Simulation summary

bcc Fe in Im-3m, started as Fmmm
functional: DFT (LDA)
DOS near E_F (about ±0.2 eV): 0.975 states/eV per atom
average Fermi velocity: 3.993 10⁵ m/s
DOS spin polarization near E_F: 44.52 %
largest atomic spin magnetic moment: 2.202 μ_B
measured: ordered moment = 2.18 μB (for Fe, spin moment, 3d plus 4s, neutron diffraction)

C3 Ge2 in R3m, rhombohedral
functional: r²SCAN+rVV10
DOS near E_F (about ±0.2 eV): 0.119 states/eV per atom

B2 RhAl
functional: SCAN
DOS near E_F (about ±0.2 eV): 0.227 states/eV per atom

C1 Ge4 Hf1 Si4 in R3m, rhombohedral
functional: LAK
DOS near E_F (about ±0.2 eV): 0.406 states/eV per atom

Y2RuMnO6 in Fm-3m
functional: PBE+U
remark: doubtful
DOS near E_F (about ±0.2 eV): 0.386 states/eV per atom

S2 Ti1, two-dimensional crystal
functional: LDA+SOC
DOS near E_F (about ±0.2 eV): 0.139 states/eV per atom

Cu2 Ni1 Zn1 in P4/mmm, tetragonal
functional: DFT-r2SCAN
DOS near E_F (about ±0.2 eV): 0.274 states/eV per atom
average Fermi velocity: 6.562 10⁵ m/s

Ir1 Ru1 Si4 in P4/mmm, tetragonal, lattice fixed to that of RuCoSi4
functional: AM05
DOS near E_F (about ±0.2 eV): 0.527 states/eV per atom

EuGe2-type CaSi2
functional: DFT-PBE
DOS near E_F (about ±0.2 eV): 0.184 states/eV per atom
average Fermi velocity: 6.358 10⁵ m/s
direction-averaged Drude plasma frequency: 3.088 eV
in-plane Drude plasma frequency: 3.346 eV
intraband plasma frequency ω_p (E ∥ c): 2.493 eV
direction-averaged resistivity scaling figure of merit (ρ_0λ): 35.11 10⁻¹⁶ Ω m²

Ta2WMoC4 in Amm2, +1.5% biaxial strain in the (010) plane
functional: DFT-PBE
DOS near E_F (about ±0.2 eV): 0.614 states/eV per atom

Mo1 Nb1 W1 in P3m1, trigonal
functional: PW91
DOS near E_F (about ±0.2 eV): 0.502 states/eV per atom
average Fermi velocity: 7.709 10⁵ m/s

ZrTaTi2Si4 in Pmmm
functional: DFT-PBEsol
DOS near E_F (about ±0.2 eV): 0.541 states/eV per atom